At the DFT (LDA) level, a (100) film of Zr2Sn (about 8 Å thick) shows a workfunction of 3.98 eV.

At the r2SCAN+rVV10 level, Zr5Ru4Ni (110) [P4/mmm] (4.5 Å film) shows a workfunction of 4.00 eV.